DFT results

At the PBE level, CdZn<sub>2</sub>S<sub>2</sub>Te [P3m1] (remark: doubtful: the gap is so narrow that the bands may be inverted) shows a mean electron mass of 0.09 electron masses.
At the PBEsol level, PbAs<sub>2</sub>O<sub>6</sub> [P-31m] (at the lattice parameters of PbSb<sub>2</sub>O<sub>6</sub>) shows a mean electron mass of 0.32 electron masses.
According to r2SCAN, AlB<sub>2</sub>N<sub>2</sub>P [I-4m2] has a mean electron mass of 0.36 electron masses.
According to PBE, rock-salt SrS [Fm-3m] (ε<sub>biax</sub> = +1.5% in the (001) plane) (remark: doubtful) has a mean electron mass of 0.42 electron masses.